Within r²SCAN, an O atom (bonded to 2 In, 1 Ga and 1 Zn at 1.93 to 2.47 Å) in non-crystalline In–Ga–Zn oxide with [In]:[Ga]:[Zn] = 3:1:2 (quenched, defect-free, sample ID 4) (remark: such values missed their lab check; a learned potential made the glass) is found to have a ¹⁷O NMR quadrupolar coupling parameter C_Q of 1.86 MHz and a quadrupolar asymmetry parameter ηQ of 0.65. An O atom (bonded to 1 In and 3 Zn; 3.48 Å from the defect) at an O vacancy holding one H (charge -1; as H on metal; the missing O was bonded to 1 In and 3 Zn; nearest metals Zn at 1.5 Å, Zn at 1.7 Å, Zn at 1.8 Å, Zn at 2.6 Å and Zn at 2.9 Å) in a-InZnO (In:Zn = 1:3) was studied in HSE06 on r2SCAN geometries (remark: such values missed their lab check; a learned potential made the glass; metals trap two of the electrons, and in HSE06 such forms are almost never as stable as charge +1; the sign means little, as η is near 1), where its ¹⁷O NMR quadrupolar coupling parameter C_Q equals 2.23 MHz. Within HSE06 on r2SCAN geometries, an O atom (bonded to 1 Ga and 2 Zn; 3.07 Å from the defect) at an O vacancy (charge 0; the missing O was bonded to 3 In and 1 Zn; nearest metals In at 1.7 Å, Zn at 1.7 Å, In at 2.3 Å, In at 2.6 Å and Ga at 3.6 Å) in amorphous InGaZnO4 (remark: such values missed their lab check; a learned potential made the glass) is found to have a ¹⁷O NMR quadrupolar coupling parameter C_Q of 5.50 MHz. An O atom (bonded to 2 In and 1 Ga at 1.90 to 2.15 Å) in amorphous In-Ga-Zn oxide (In:Ga:Zn = 3:1:1) (defect-free, quenched sample 2) was studied in r2SCAN with semicore states (remark: such values missed their lab check; a learned potential made the glass), where its ¹⁷O NMR quadrupolar coupling parameter C_Q equals 5.61 MHz. Within LAK on r2SCAN geometries, an O atom (bonded to 2 In, 1 Ga and 1 Zn; 3.52 Å from the defect) at interstitial H (charge -1; as a hydroxyl; nearest metals Ga at 2.2 Å, Zn at 2.2 Å, Ga at 2.5 Å, Zn at 2.6 Å and In at 3.1 Å) in non-crystalline In–Ga–Zn oxide with [In]:[Ga]:[Zn] = 4:2:3 (remark: such values missed their lab check; a learned potential made the glass; metals trap two of the electrons, and in HSE06 such forms are almost never as stable as charge +1; includes a lasting rearrangement of the glass) is found to have a ¹⁷O NMR quadrupolar coupling parameter C_Q of 2.48 MHz. Within HSE06 on r2SCAN geometries, an O atom (bonded to 3 Ga at 1.86 to 1.91 Å) in am-Ga2O3 (quenched, defect-free, sample ID 3) (remark: such values missed their lab check; a learned potential made the glass) is found to have a ¹⁷O NMR quadrupolar coupling parameter C_Q of 6.53 MHz. Within r²SCAN, an O atom (bonded to 3 In and 1 Zn; 3.16 Å from the defect) at interstitial H (charge -1; as H on metal; nearest metals In at 1.9 Å, In at 2.3 Å, Zn at 2.6 Å, Zn at 2.9 Å and In at 3.2 Å) in a-InZnO (In:Zn = 5:1) (remark: such values missed their lab check; a learned potential made the glass; usually not the lowest form at this charge) is found to have a ¹⁷O NMR quadrupolar coupling parameter C_Q of 1.46 MHz and a quadrupolar asymmetry parameter ηQ of 0.85. An O atom (bonded to 3 In at 2.10 to 2.15 Å) in non-crystalline In–Ga–Zn oxide with [In]:[Ga]:[Zn] = 3:2:1 (quenched, defect-free, sample ID 2) was studied in r²SCAN (remark: such values missed their lab check; a learned potential made the glass), where its ¹⁷O NMR quadrupolar coupling parameter C_Q equals 4.61 MHz and its quadrupolar asymmetry parameter ηQ equals 0.49. An O atom (bonded to 4 Zn at 1.95 to 1.99 Å) in non-crystalline In–Ga–Zn oxide with [In]:[Ga]:[Zn] = 1:1:4 (quenched, defect-free, sample ID 1) was studied in HSE06 on r2SCAN geometries (remark: such values missed their lab check; a learned potential made the glass), where its ¹⁷O NMR quadrupolar coupling parameter C_Q equals 2.70 MHz. Within HSE06 on r2SCAN geometries, an O atom (bonded to 3 Ga; 2.89 Å from the defect) at interstitial H (charge +1; as a hydroxyl; nearest metals Ga at 2.2 Å, Zn at 2.4 Å, Zn at 2.5 Å, Zn at 2.6 Å and Ga at 2.7 Å) in a-GaZnO (Ga:Zn = 1:1) (remark: such values missed their lab check; a learned potential made the glass) is found to have a ¹⁷O NMR quadrupolar coupling parameter C_Q of 6.16 MHz. Within r²SCAN, an O atom (bonded to 1 In, 1 Ga and 1 Zn; 3.30 Å from the defect) at an O vacancy (charge +2; the missing O was bonded to 2 In, 1 Ga and 1 Zn; nearest metals In at 2.3 Å, In at 2.3 Å, Zn at 2.5 Å, Ga at 2.9 Å and In at 3.3 Å) in non-crystalline In–Ga–Zn oxide with [In]:[Ga]:[Zn] = 5:1:3 (remark: such values missed their lab check; a learned potential made the glass; the structure isn't a minimum in HSE06; includes a lasting rearrangement of the glass) is found to have a ¹⁷O NMR quadrupolar coupling parameter C_Q of 4.85 MHz and a quadrupolar asymmetry parameter ηQ of 0.69. Within r²SCAN, an O atom (bonded to 4 In; 3.85 Å from the defect) at interstitial H (charge -1; as H on metal; nearest metals In at 1.8 Å, In at 2.0 Å, Ga at 2.8 Å, In at 3.0 Å and Ga at 3.7 Å) in a-InGaO (In:Ga = 3:1) (remark: such values missed their lab check; a learned potential made the glass; usually not the lowest form at this charge) is found to have a ¹⁷O NMR quadrupolar coupling parameter C_Q of 2.50 MHz and a quadrupolar asymmetry parameter ηQ of 0.60.